Calculated properties

[DFT (r2SCAN)] Ga5B3As8 (R3m, #160): a-axis length = 3.781 Å, c = 74.88 Å, calculated density = 5.269 g/cm³, mean nearest-neighbour distance = 2.240 Å
[DFT (r2SCAN)] LaCu2GeSi (I4mm, #107): phonon-limited in-plane resistivity ρ_ab at 300 K = 14.70 μΩ cm, phonon contribution to the c-axis resistivity at 300 K = 13.39 μΩ cm, electron-phonon coupling parameter = 0.305, electron mean free path (EMFP) at 300 K = 11.86 nm
[PET-MAD-S 1.6 (machine-learned potential)] AlB4N5 (I-4m2, #119), +2% axial strain in the [110] direction: κ_l,avg (300 K) = 247.7 W/mK, κ_L perpendicular to c at 300 K = 305.7 W/mK, average lattice thermal conductivity of the isotopically pure crystal at 300 K = 292.1 W/mK
[DFT-LDA] MgCuPdAu (Pmmm), on the lattice of MgPtPdAu: N(E) within ~0.2 eV of E_F = 0.233 states/eV per atom, average electron speed at the Fermi level = 8.292 10⁵ m/s
[rVV10] LuAlBr4Cl2 (C2, #5): Voigt–Reuss–Hill shear modulus = 9.02 GPa, Young's modulus E in the Hill approximation = 23.30 GPa, maximum phonon frequency at Γ (simulation cell) = 320.6 cm^-1, mixing enthalpy with respect to C2 LuAlCl6 and C2 LuAlBr6 = 0.669 meV/atom, Poisson's ratio (Voigt–Reuss–Hill average) = 0.292
[DFT (r2SCAN)] CaIrPtO6 (P312, #149): calculated band gap E_g = 0.25 eV
[SevenNet-0 (machine-learned potential)] Ba3SrCd2Sb4 (Cm, #8): v_t (polycrystal) = 1.595 km/s, Debye characteristic temperature from elastic data = 158.7 K
[DFT (PBEsol)] InGa2P3 (I-4m2, #119), +1.2% (001) biaxial strain (remark: without LO-TO splitting): ω_max(Γ) = 350 cm^-1
[r2SCAN+D3(BJ)] ZrS3 (P21/m), -3% uniaxial strain along [010]: d_max from Zr to its first coordination shell = 2.728 Å, mean ε_trans = 0.716 %
[SCAN0] GaAlN2 (P4/mmm, #123), -1.5% axial strain in the [100] direction: calculated band gap E_g = 3.57 eV
[DFT (r2SCAN)] SrThBr6 (R-3, #148), +2% biaxial (0001) strain at constant perpendicular cell length: strain energy per atom = 2.027 meV/atom, mean in-plane normal stress in the tension-positive convention = 0.382 GPa
[optPBE-vdW] ZnY3N (Pmmm, #47): atomic volume = 21.9 Å3/atom